Q: What does HSE06 give for the (10-1) monoclinic SrCuSbOSe₂ surface (space group P2₁/m) (outermost layer Cu, subsurface Se, from the bulk band edges)?
A: The E_vac − E_VBM is 5.0 eV.

Task: estimate the r2SCAN+rVV10 result for the (010) orthorhombic ordered Ga₀.₂Al₀.₈Sb surface (space group Imm2) (outermost layer AlSb, subsurface AlSb, AlSb and AlSb, from the bulk band edges).
Answer: E_vac − E_VBM 5.0 eV